First-principles data

compound & space group & case & method & remark & substitution energy E$_{sub}$ [eV] \\
\hline
rock-salt InAs & Fm-3m & P substituting for As, 1 in 16 & DFT-PBEsol & - & 0.09 \\
Ni$_{5}$GaSe$_{8}$ & #119 & point defect N$_{\mathrm{Se}}$ (next to 1 Ga and 3 Ni), site fraction 1/16 & DFT-PBEsol & - & 1.85 \\
Sr$_{2}$Zn$_{4}$In$_{3}$Ge & #21 & point defect Hg$_{\mathrm{Zn}}$ (site 2 of 3), site fraction 1/12 & PET-OMat-S (machine-learned potential) & - & 0.03 \\
Sr$_{2}$Cu$_{3}$InGe$_{4}$ & #115 & point defect Hg$_{\mathrm{In}}$, site fraction 1/4 & r²SCAN+SOC & doubtful: it includes the strain energy of another functional's geometry & 0.32 \\
Pt6AuIn & P4/mmm & Ag substituting for Pt (next to 4 Au and 8 Pt), 1 in 24 & PET-OMat-S (machine-learned potential) & - & 0.08 \\
monoclinic WO3 & P21/c & Cd substituting for W (site 2 of 2), 1 in 8 & DFT-PBEsol & doubtful & 12.34 \\
VW2Si6 & I4/mmm & Mn substituting for V, 1 in 4 & r²SCAN+rVV10 & - & 0.66 \\
Y$_{2}$VO$_{5}$ & #15 & point defect S$_{\mathrm{O}}$ (site 2 of 5), site fraction 1/20 & WC & doubtful: it includes the strain energy of another functional's geometry & 2.87 \\
CoNiZn$_{2}$ & #225 & point defect Li$_{\mathrm{Ni}}$, site fraction 1/8 & MACE-MPA-0 (machine-learned potential) & - & 0.08 \\
La$_{5}$Si$_{2}$Sb & #69 & point defect Ga$_{\mathrm{Si}}$, site fraction 1/8 & DFT (LDA) & doubtful: it includes the strain energy of another functional's geometry & 0.34 \\
YTaN2 & R-3m & O substituting for N, 1 in 14 & optB88-vdW & doubtful: it includes the strain energy of another functional's geometry & -1.41 \\
RhPt$_{4}$ & #166 & point defect Pd$_{\mathrm{Pt}}$ (next to 12 Pt), site fraction 1/28 & DFT-PBEsol & - & -0.11 \\
Cs$_{2}$TeO$_{2}$F$_{4}$ & #12 & point defect Cl$_{\mathrm{O}}$, site fraction 1/8 & r²SCAN+D3(BJ)-ATM & - & 0.88 \\
Sc$_{2}$NiAl$_{8}$ & #123 & point defect Lu$_{\mathrm{Sc}}$, site fraction 1/8 & DFT (r2SCAN) & - & 0.17 \\
dicalcium nitride & #166 & point defect P$_{\mathrm{N}}$, site fraction 1/16 & DFT-PBEsol & - & 0.64 \\
La$_{5}$Rh$_{2}$Au & #69 & point defect Pd$_{\mathrm{Rh}}$, site fraction 1/8 & DFT (r2SCAN) & - & 0.12 \\
Cd$_{5}$HgS$_{2}$Te$_{4}$ & #156 & point defect As$_{\mathrm{Te}}$ (site 4 of 4), site fraction 1/12 & SevenNet-l3i5 (machine-learned potential) & - & 0.76 \\
Sr$_{2}$Cu & #140 & point defect Mn$_{\mathrm{Cu}}$, site fraction 1/8 & DFT (r2SCAN) & - & 0.46 \\
Ba3CaRu2O9 & P63/mmc & Te substituting for Ru, 1 in 4 & r²SCAN+rVV10 & not the ground state; doubtful: it includes the strain energy of another functional's geometry & -0.72 \\
InSiTe$_{3}$ & #162 & point defect Mo$_{\mathrm{Te}}$, site fraction 1/18 & rVV10 & - & 3.08 \\
HfZr$_{2}$Ru$_{3}$ & #123 & point defect Y$_{\mathrm{Hf}}$, site fraction 1/4 & DFT-PBEsol & - & 0.99 \\
Ti$_{3}$Ni$_{4}$ & #148 & point defect Ta$_{\mathrm{Ni}}$ (14-fold site), site fraction 1/16 & hybrid DFT (HSE06) & doubtful: it includes the strain energy of another functional's geometry & 1.83 \\
Y5Si3 & P63/mcm & W substituting for Si, 1 in 12 & hybrid DFT (HSE06) & - & 4.45 \\
RbKFe$_{2}$Se$_{4}$ & #5 & point defect P$_{\mathrm{Se}}$ (5-fold site), site fraction 1/16 & SevenNet-l3i5 (machine-learned potential) & - & 0.93 \\